DFT results

When SnC (P-3m1) is calculated with r2SCAN+rVV10 (remark: the magnetic order is undecided), the net magnetic moment is 0.02 μB/atom.
When Ag2NbO3 (Pma2) is calculated with DFT (r2SCAN), the net magnetic moment is 0.00 μB/atom.
When BaSrGa2Se5 (P-1) is calculated with DFT (r2SCAN), the net magnetic moment is 0.00 μB/atom.
When PdGeS3 (Pmma) is calculated with rev-vdW-DF2, the net magnetic moment is 0.00 μB/atom.
We ran r2SCAN+U+rVV10 on Ti2SnO4 (Pmma) (remark: the magnetic order is undecided) and found that its net magnetic moment is 0.02 μB/atom.
When CuHf2O5 (Pc) is calculated with DFT (r2SCAN), the net magnetic moment is 0.00 μB/atom.
We ran DFT (r2SCAN) on VPd2Cu (I4/mmm) and found that its net magnetic moment is 0.00 μB/atom.
We ran DFT (r2SCAN) on CeOs2 (P63/mmc) and found that its net magnetic moment is 0.00 μB/atom.
When AgGaO2 (I-42d) is calculated with r2SCAN+rVV10, the net magnetic moment is 0.00 μB/atom.
When Bi2PtO6 (P63/mcm) is calculated with r2SCAN+rVV10, the net magnetic moment is 0.00 μB/atom.
When Li4ZnBeO4 (I-42m) is calculated with DFT (r2SCAN), the net magnetic moment is 0.00 μB/atom.
We ran r2SCAN+rVV10 on ordered AgTe0.5S1.5 (Cc) and found that its net magnetic moment is 0.00 μB/atom.
We ran DFT (r2SCAN) on RbNaCoMnSe3 (P21/m) and found that its net magnetic moment is 0.00 μB/atom.
We ran r2SCAN+U on RuSiO5 (C2/m) and found that its net magnetic moment is 0.00 μB/atom.
We ran DFT (r2SCAN) on Pd6Sn2Ge (P-62m) and found that its net magnetic moment is 0.00 μB/atom.
When Ca4HfAs4 (C2/c) is calculated with r2SCAN+rVV10, the net magnetic moment is 0.00 μB/atom.
We ran DFT (r2SCAN) on Ti4FeCoRh4Sn4 (P-42m) and found that its net magnetic moment is 0.05 μB/atom.
When Al2RhO5 (P-1) is calculated with DFT (r2SCAN) (remark: the magnetic order is undecided), the net magnetic moment is 0.00 μB/atom.
When Ti2Sb (I4/mmm) is calculated with DFT (r2SCAN), the net magnetic moment is 0.00 μB/atom.
We ran r2SCAN+rVV10 on Co2NiCu3As3 (C2/m) (remark: the magnetic order is undecided) and found that its net magnetic moment is 0.08 μB/atom.
We ran r2SCAN+rVV10 on NiNb8Si2Te8 (I222) and found that its net magnetic moment is 0.00 μB/atom.
When V2PdAu2 (C2/m) is calculated with DFT (r2SCAN), the net magnetic moment is 0.00 μB/atom.
When NiCoTe3 (R-3) is calculated with r2SCAN+rVV10, the net magnetic moment is 0.00 μB/atom.
When Ti5Si3 (P63/mcm) is calculated with DFT (r2SCAN), the net magnetic moment is 0.00 μB/atom.